Computed values

According to HISS, Os substituting for In (Os_In) in bixbyite In₂O₃ (In site with O coordination number 6 and average bond distance 2.18 Å, supercell moment 3 μB for charge +2, 2 μB for charge +1) (remark: such values missed their lab check) has a relaxation energy (charge +2, from the geometry of charge +1) of 0.88 eV, a Huang Rhys factor (charge +2, from the geometry of charge +1) of 17, an effective phonon energy (charge +2, along the +2/+1 configuration coordinate) of 47 meV, a relaxation energy (charge +1, from the geometry of charge +2) of 0.85 eV, a Huang Rhys factor (charge +1, from the geometry of charge +2) of 17 and an effective phonon energy (charge +1, along the +2/+1 configuration coordinate) of 45 meV.
At the DFT-r2SCAN level, interstitial N in HfZrO4 in Pc (net spin 1 μB at charge +2 and 0 μB at charge +1, in a metastable form at charge +1) (remark: from an extrapolated curve; such values missed their lab check) shows a relaxation energy (charge +2, from the geometry of charge +1) of 1.26 eV and a Huang Rhys factor (charge +2, from the geometry of charge +1) of 31.
According to HISS, a complex of Ga on a lattice site and In on a lattice site (Ga_Si–In_Si) in diamond cubic Si in Fd-3m, cubic (total spin moment of 1 μB in the -1 charge state and 0 μB in the -2 charge state) (remark: the pair isn't bound at some charges; such values missed their lab check) has a relaxation energy (charge -1, from the geometry of charge -2) of 0.20 eV, a Huang Rhys factor (charge -1, from the geometry of charge -2) of 8.7, an effective phonon energy (charge -1, along the -1/-2 configuration coordinate) of 23 meV, a relaxation energy (charge -2, from the geometry of charge -1) of 0.21 eV, a Huang Rhys factor (charge -2, from the geometry of charge -1) of 7.9 and an effective phonon energy (charge -2, along the -1/-2 configuration coordinate) of 26 meV.
At the DD-r2SCAN level, a N interstitial (Nᵢ) in corundum (Al₂O₃) (overall spin moment 1 μB when the defect charge is 0, 0 μB when it is -1, metastable arrangement when it is -1) (remark: such values missed their lab check) shows a relaxation energy (charge 0, from the geometry of charge -1) of 1.72 eV, a Huang Rhys factor (charge 0, from the geometry of charge -1) of 24, an effective phonon energy (charge 0, along the 0/-1 configuration coordinate) of 66 meV, a relaxation energy (charge -1, from the geometry of charge 0) of 1.75 eV, a Huang Rhys factor (charge -1, from the geometry of charge 0) of 24 and an effective phonon energy (charge -1, along the 0/-1 configuration coordinate) of 66 meV.
According to DD-r2SCAN, a complex of Zr substituting for Si and an O vacancy (Zr_Si–V_O) in quartz (SiO₂) in P3₂21, trigonal (overall spin moment 0 μB when the defect charge is +2, 1 μB when it is +1, metastable arrangement when it is +1) (remark: it has rearranged away from the named sites; one charge is never the lowest (negative U); an unsure charge correction; such values missed their lab check) has a relaxation energy (charge +2, from the geometry of charge +1) of 1.38 eV and a relaxation energy (charge +1, from the geometry of charge +2) of 2.05 eV.
According to HISS, a complex of Al substituting for Hf and an O vacancy (Al_Hf–V_O) in m-HfO₂ (O site with Hf coordination number 4 and average bond distance 2.20 Å, supercell moment 0 μB for charge -1, 1 μB for charge -2) (remark: the pair isn't bound at some charges; from an extrapolated curve; such values missed their lab check) has a relaxation energy (charge -2, from the geometry of charge -1) of 0.77 eV and a Huang Rhys factor (charge -2, from the geometry of charge -1) of 20.
According to HISS, a complex of Ti substituting for Al and a H interstitial (Ti_Al–Hᵢ) in w-AlN (overall spin moment 1 μB when the defect charge is +1, 0 μB when it is 0, metastable arrangement when it is +1) (remark: one charge is never the lowest (negative U); such values missed their lab check) has a relaxation energy (charge +1, from the geometry of charge 0) of 1.11 eV, a Huang Rhys factor (charge +1, from the geometry of charge 0) of 15, an effective phonon energy (charge +1, along the +1/0 configuration coordinate) of 68 meV, a relaxation energy (charge 0, from the geometry of charge +1) of 1.42 eV, a Huang Rhys factor (charge 0, from the geometry of charge +1) of 17 and an effective phonon energy (charge 0, along the +1/0 configuration coordinate) of 78 meV.